DFT results

MS2 gives GaIn3Sb4 [Amm2] (remark: doubtful: it includes the strain energy of another functional's geometry) an E_f of -0.07 eV atom⁻¹. MACE-MPA-0 (machine-learned potential) predicts that Zr2Sr3O7 [I4/mmm] has an E_f of -3.28 eV atom⁻¹. DFT-LDA predicts that SiGe [Imm2] has an E_f of 0.02 eV atom⁻¹. r²SCAN predicts that In2Ni3PBr [R3m] (remark: doubtful: it includes the strain energy of another functional's geometry) has an E_f of -0.27 eV atom⁻¹. GGA-PBE predicts that GaHg2 [P-62m] (remark: doubtful: it includes the strain energy of another functional's geometry) has an E_f of 0.08 eV atom⁻¹. PET-OMat-S+D3(BJ) (machine-learned potential) predicts that Y2Sc2InN5 [R3m] has an E_f of -1.56 eV atom⁻¹. PBE+U gives K2Fe4GeO9 [C2] an E_f of -1.81 eV atom⁻¹. GGA-PBEsol predicts that Fe2LuLaO6 [R32] has an E_f of -2.40 eV atom⁻¹.